DFT results

r²SCAN+U predicts that potassium tetrafluorobromate(III) in I4/mcm, tetragonal has a net spin moment of 0.00 μB per atom.
DD-r²SCANH predicts that titanium(IV) carbonate in Pa$\bar{3}$, cubic has a DD-r2SCANH minimum direct gap minus fundamental gap of 0.00 eV.
RPBE predicts that the (100) surface plane of Tl$_2$CdTe$_2$ in P2$_1$/c, monoclinic (remark: relaxed again to a b axis 16% longer than its try's) has a ΔE_H (RPBE) of 1.57 eV.
HSE06 gives MgP2N4 in I-4 a calculated energy gap of 5.44 eV.
r2SCAN predicts that the (102) surface of ScGa15Al16As32 in I-42m has a surface energy σ of 0.98 J m-2.
the study of adsorption in HSE06+D4 (starting from r²SCAN+rVV10's structures) gives the (010) surface plane of LiAsSe$_2$ in Cc, monoclinic (remark: at this coverage) a H* adsorption energy ΔE$_{ads}$ (hybrid DFT, HSE06+D4) of 1.00 eV.
r2SCAN gives Tl$_2$Pt$_5$S$_6$ in P2$_1$/c, monoclinic an E$_{form}$ of -0.55 eV per atom.
the study of doping limits (r²SCAN+rVV10, against HSE06's band edges) predicts that Rb$_2$HgGeTe$_4$ in I$\bar{4}$2m, tetragonal has an n-type doping limit below the CBM of -0.39 eV.
r2SCAN predicts that CaCu$_5$ in P6/mmm, hexagonal (NSP calculation) has a ρ$_{calc}$ of 6.72 g/cm3, a cohesive energy of 3.71 eV per atom and a Fermi-level density of states of 0.384 per eV per atom.
In experiments on BAsO4 (I-4), the density is 3.64 g/cm³ (tetragonal, 298 K). r2SCAN predicts that cristobalite-type boron arsenate in I$\bar{4}$, tetragonal has a ρ$_{calc}$ of 3.63 g/cm3 and a cohesive energy of 5.23 eV per atom.
r²SCAN with spin-orbit coupling predicts that ordered ZnTe$_{0.8}$S$_{0.2}$ in Imm2, orthorhombic has a spin splitting at the top of the valence band with the r2SCAN meta-GGA of 0.000 meV, a r2SCAN k-linear spin-splitting coefficient at the VBM of 0.18 eV Å, a Rashba contribution to the spin texture at the valence band edge (r2SCAN) of 22 %, a single-axis spin fraction at the valence band edge in r²SCAN of 92 % and an overall single-axis fraction of the VBM spin texture (r2SCAN) of 85 %.
r2SCAN gives the (112) surface of LaSc2Si4 in Immm a vacuum work function of 3.90 eV.
HSE06 gives Zr$_4$Ni$_2$N in Fd$\bar{3}$m, cubic a calculated energy gap of 0.00 eV.
PBEsol predicts that YSc$_4$Zr in Amm2, orthorhombic has a shear modulus of 33 GPa and a tensile modulus of 83 GPa.
r2SCAN predicts that LaCu$_5$Sn in P6$_3$/mmc, hexagonal has a shear modulus of 48 GPa and a tensile modulus of 124 GPa.
r2SCAN gives the (001) surface plane of TlYTe$_4$ in P4/nbm, tetragonal (remark: may be polar) a surface energy σ of 0.33 J m-2.